Relaxed structures from a DFT study of Pd on Ta's site at the 1/2⟨111⟩ edge dislocation in Ta (Im-3m)

They can include metastable forms and reference structures, such as a clean host or a free molecule. Learned potentials proposed many of the starting structures, and made any amorphous part.

The defect in the perfect supercell (PdTa215), relaxed in PBEsol with the first 40 atoms held:
216
Lattice="22.7373 0 0 11.3687 20.8855 4.0194 0 0 8.0389" pbc="T T T"
Ta 14.211 0 0
Ta 15.158 0 2.68
Ta 15.158 9.283 2.68
Ta 9.474 13.924 2.68
Ta 12.316 13.924 2.68
Ta 15.158 13.924 2.68
Ta 18 13.924 2.68
Ta 14.211 2.321 4.019
Ta 14.211 6.962 4.019
Ta 14.211 11.603 4.019
Ta 22.737 16.244 4.019
Ta 25.58 16.244 4.019
Ta 28.422 16.244 4.019
Ta 13.263 0 5.359
Ta 13.263 9.283 5.359
Ta 10.421 13.924 5.359
Ta 13.263 13.924 5.359
Ta 16.106 13.924 5.359
Ta 18.948 13.924 5.359
Ta 24.632 18.565 5.359
Ta 27.474 18.565 5.359
Ta 12.316 11.603 6.699
Ta 15.158 11.603 6.699
Ta 20.843 16.244 6.699
Ta 23.685 16.244 6.699
Ta 26.527 16.244 6.699
Ta 29.369 16.244 6.699
Ta 14.211 9.283 8.039
Ta 11.369 13.924 8.039
Ta 14.211 13.924 8.039
Ta 17.053 13.924 8.039
Ta 25.58 18.565 8.039
Ta 13.263 11.603 9.379
Ta 16.106 11.603 9.379
Ta 21.79 16.244 9.379
Ta 24.632 16.244 9.379
Ta 27.474 16.244 9.379
Ta 30.316 16.244 9.379
Ta 23.685 18.565 10.719
Ta 26.527 18.565 10.719
Ta 17.055 0.002 0.001
Ta 19.9 0.004 0.002
Ta 1.897 2.317 1.345
Ta 4.742 2.313 1.347
Ta 7.567 2.325 1.336
Ta 10.416 2.32 1.338
Ta 13.264 2.321 1.339
Ta 16.107 2.321 1.34
Ta 18.952 2.324 1.343
Ta 21.805 2.33 1.341
Ta 4.741 6.964 1.342
Ta 13.264 6.961 1.339
Ta 16.107 6.962 1.34
Ta 18.952 6.961 1.343
Ta 21.804 6.955 1.341
Ta 24.634 6.962 1.34
Ta 0.949 0.007 2.68
Ta 3.785 0.015 2.676
Ta 9.471 0.001 2.679
Ta 12.314 0.001 2.679
Ta 18.004 0.002 2.679
Ta 20.846 0.004 2.68
Ta 3.793 4.64 2.692
Ta 6.623 4.64 2.659
Ta 9.468 4.64 2.677
Ta 12.314 4.641 2.678
Ta 15.159 4.641 2.679
Ta 18.008 4.643 2.683
Ta 20.858 4.641 2.678
Ta 23.687 4.639 2.686
Ta 6.636 9.285 2.684
Ta 9.472 9.281 2.679
Ta 12.314 9.281 2.679
Ta 18.003 9.282 2.68
Ta 20.845 9.28 2.68
Ta 23.689 9.272 2.677
Ta 26.526 9.268 2.675
Ta 20.843 13.924 2.679
Ta 23.686 13.921 2.681
Ta 26.526 13.921 2.679
Ta 29.368 13.921 2.681
Ta 2.842 2.334 4.02
Ta 5.67 2.332 4.02
Ta 8.518 2.322 4.017
Ta 11.366 2.322 4.018
Ta 17.056 2.322 4.02
Ta 19.903 2.324 4.022
Ta 22.75 2.332 4.02
Ta 25.579 6.948 4.018
Ta 5.671 6.95 4.018
Ta 8.518 6.959 4.017
Ta 11.366 6.96 4.019
Ta 17.056 6.961 4.021
Ta 19.903 6.96 4.022
Ta 22.752 6.951 4.019
Ta 8.524 11.601 4.019
Ta 11.368 11.603 4.02
Ta 17.054 11.604 4.019
Ta 19.897 11.601 4.02
Ta 22.738 11.6 4.018
Ta 25.579 11.595 4.019
Ta 28.419 11.6 4.02
Ta 11.368 16.247 4.019
Ta 14.211 16.247 4.019
Ta 17.051 16.247 4.02
Ta 19.894 16.246 4.02
Ta 31.264 16.245 4.019
Ta 24.628 4.643 5.347
Ta 1.896 0.015 5.363
Ta 4.732 0.01 5.361
Ta 7.576 0.002 5.359
Ta 10.418 0.001 5.359
Ta 16.108 0.001 5.36
Ta 18.95 0.001 5.359
Ta 4.735 4.643 5.352
Ta 7.563 4.641 5.361
Ta 10.413 4.64 5.355
Ta 13.263 4.641 5.359
Ta 16.107 4.642 5.36
Ta 18.954 4.642 5.362
Ta 21.798 4.643 5.379
Ta 7.575 9.278 5.359
Ta 10.417 9.28 5.359
Ta 16.108 9.282 5.36
Ta 18.951 9.281 5.36
Ta 21.785 9.286 5.352
Ta 24.637 9.267 5.362
Ta 27.472 9.275 5.359
Ta 7.58 13.925 5.36
Ta 21.791 13.922 5.358
Ta 24.633 13.922 5.36
Ta 27.475 13.921 5.358
Ta 10.423 18.569 5.358
Ta 13.264 18.57 5.358
Ta 16.104 18.57 5.36
Ta 18.946 18.567 5.361
Ta 21.789 18.565 5.359
Ta 30.317 18.566 5.359
Ta 3.788 2.32 6.699
Ta 6.617 2.327 6.699
Ta 9.469 2.322 6.696
Ta 12.315 2.321 6.698
Ta 15.158 2.322 6.699
Ta 18.006 2.322 6.7
Ta 20.855 2.327 6.704
Ta 23.68 2.319 6.696
Ta 6.616 6.952 6.698
Ta 9.469 6.958 6.696
Ta 12.315 6.962 6.699
Ta 15.158 6.961 6.7
Ta 18.006 6.962 6.701
Ta 20.854 6.957 6.703
Ta 23.68 6.968 6.691
Ta 26.524 6.966 6.693
Ta 6.63 11.599 6.7
Ta 9.473 11.602 6.699
Ta 18.001 11.603 6.699
Ta 20.845 11.601 6.697
Ta 23.686 11.598 6.699
Ta 26.527 11.598 6.7
Ta 9.473 16.244 6.699
Ta 12.316 16.247 6.7
Ta 15.158 16.247 6.698
Ta 17.999 16.246 6.7
Ta 18.005 20.882 6.706
Ta 0.006 0.012 8.039
Ta 2.841 0.017 8.039
Ta 5.676 0.012 8.04
Ta 8.524 0.003 8.038
Ta 11.367 0.001 8.038
Pd 2.841 4.64 8.037
Ta 5.685 4.638 8.035
Ta 8.519 4.64 8.037
Ta 11.365 4.641 8.036
Ta 14.211 4.641 8.039
Ta 17.057 4.642 8.041
Ta 19.902 4.642 8.04
Ta 22.736 4.644 8.042
Ta 5.678 9.27 8.038
Ta 8.522 9.278 8.037
Ta 11.366 9.281 8.038
Ta 17.055 9.282 8.04
Ta 19.898 9.279 8.04
Ta 22.746 9.27 8.038
Ta 25.58 9.265 8.039
Ta 8.526 13.923 8.04
Ta 19.896 13.922 8.038
Ta 22.739 13.921 8.039
Ta 25.58 13.921 8.039
Ta 28.422 13.921 8.039
Ta 11.371 18.568 8.038
Ta 14.211 18.573 8.039
Ta 17.052 18.568 8.041
Ta 19.893 18.567 8.039
Ta 22.737 18.564 8.04
Ta 28.422 18.565 8.038
Ta 31.266 18.567 8.04
Ta 7.566 6.955 9.373
Ta 10.415 6.961 9.377
Ta 7.578 11.601 9.377
Ta 10.421 11.602 9.379
Ta 18.95 11.603 9.379
Ta 21.793 11.599 9.375
Ta 24.634 11.598 9.377
Ta 27.474 11.597 9.379
Ta 10.422 16.246 9.378
Ta 13.264 16.247 9.379
Ta 16.105 16.247 9.378
Ta 18.948 16.244 9.379
Ta 33.154 20.882 9.374
Ta 12.316 18.571 10.718
Ta 15.157 18.57 10.719
Ta 17.998 18.569 10.722
Ta 20.841 18.565 10.719
Ta 29.369 18.566 10.718
Ta 32.212 18.566 10.72
